Simulation summary

At the r²SCAN+rVV10 level, an isolated Mo adatom on Cu(100) covered with 0.25 ML of Cl (remark: the added element's arrangement is assumed) shows a minimum adatom–Cl distance in the ground-state adsorption geometry of 2.45 Å, an elevation above the unadsorbed surface's outermost atom at the energetically lowest site of 0.49 Å, a Bader charge in the ground-state adsorption site of 1.25 e and an adatom spin moment magnitude (Hirshfeld) at the preferred adsorption site of 2.65 μ_B. According to DFT-PBEsol, a single Rh adatom on Rh(111) with a quarter monolayer of Cl (remark: the added element's arrangement is assumed) has a nearest-neighbor Cl distance at the saddle point of the minimum-barrier hop of 2.28 Å, an adatom z coordinate at the saddle point of the easiest hop, with the clean surface's topmost atom at z = 0 of 0.21 Å, a Bader charge at the saddle point for the most favorable hop of 0.34 e and an unsigned Hirshfeld spin moment of the adatom in the transition state for the easiest hop of 0.00 μ_B.